NpS2 in P4/nmm, (001) surface, 22.4 Å film; DFT-LDA; net spin moment: 1.2 Bohr magnetons per atom
Pr2NBi in P4/nmm, #129, (100) surface, 4.6 Å slab; EV93; net spin moment: 1.0 Bohr magnetons per atom
Li2MnTeO6 in C2, #5, (100) surface, 4.7 Å slab; r2SCAN meta-GGA; net spin moment: 0.3 Bohr magnetons per atom
VCrFe2 in F-43m, (110) surface, 6.0 Å film; r2SCAN meta-GGA (remark: doubtful); net spin moment: 1.1 Bohr magnetons per atom
CeNbO4 in I41/a, (001) surface, 5.6 Å film; TASK; net spin moment: 0.2 Bohr magnetons per atom
Zr2VS4Te2 in Cm, sheet, 1 layer; rVV10; net spin moment: 0.1 Bohr magnetons per atom
CoPt3Ni3, thin film exposing the (010) face, ≈7-Å-thick layer, indices in the ordered crystal's lattice basis; BLYP; net spin moment: 0.7 Bohr magnetons per atom
Fe3RhPd2 in Cmmm, #65, (100) surface, 5.7 Å slab; DFT (PBEsol); net spin moment: 1.8 Bohr magnetons per atom